Computed values

| Compound | Space group | Theory | Result |
|---|---|---|---|
| Y2ScCu2 | P4/mbm | DFT-r2SCAN | average Bader volume of Y 17.8 Å^3; average Bader volume of Sc 19.9 Å^3; average Bader volume of Cu 27.8 Å^3 |
| YZn2Si2 | I4/mmm | DFT-r2SCAN | average Bader volume of Y 16.0 Å^3; average Bader volume of Zn 14.7 Å^3; average Bader volume of Si 20.6 Å^3 |